At the LDA level, a 2D sheet of monoclinic I4 Li1 Y1 (space group P2/m, #10) (1L) shows a cleavage energy Ecl of 0.1 J/m².

At the MACE-MPA-0+D3(BJ) (machine-learned potential) level, a 2D sheet of monoclinic S4 Sn1 Zr1 (space group P21/m, #11) (2-layer) shows a cleavage energy Ecl of 0.4 J/m².

According to r²SCAN+D3(BJ), a sheet of Ca2PbI6 (space group P-31m) (2 layers) has a cleavage energy Ecl of 0.2 J/m².

At the r²SCAN+rVV10 level, a 2D sheet of tetragonal Ni5 Se2 Sn1 (space group I4/mmm, #139) (1L) shows a cleavage energy Ecl of 0.5 J/m².

According to rev-vdW-DF2, a 2D sheet of orthorhombic ordered GeS0.5Se0.5 (space group Pmc21, #26) (2-layer) has a cleavage energy Ecl of 0.5 J/m².

At the rVV10 level, a 2D sheet of monoclinic Mo1 S3 Se1 Ta1 (space group Cm, #8) (1L) shows a cleavage energy Ecl of 0.5 J/m².

According to rVV10, a 2D sheet of monoclinic Bi1 In1 Sb2 Se6 (space group Cm, #8) (1L) has a cleavage energy Ecl of 0.4 J/m².

At the HSE06+D3 level, a sheet of MgS2C2O6F6 (space group R-3) (2 layers) shows a cleavage energy Ecl of 0.1 J/m².

At the rVV10 level, a 2D sheet of trigonal ordered ZrSe0.5Te1.5 (space group P-3m1, #164) (2-layer) shows a cleavage energy Ecl of 0.4 J/m².

According to r²SCAN+D3(BJ), a 2D sheet of rhombohedral vanadium diselenide (space group R3m, #160) (1L) has a cleavage energy Ecl of 0.4 J/m².

According to vdW-DF3-opt1, a 2D sheet of rhombohedral I6 Na2 Tc1 (space group R-3, #148) (2-layer) has a cleavage energy Ecl of 0.2 J/m².

At the r²SCAN+rVV10 level, a sheet of WSnS4 (space group Cm) (2 layers) shows a cleavage energy Ecl of 0.3 J/m².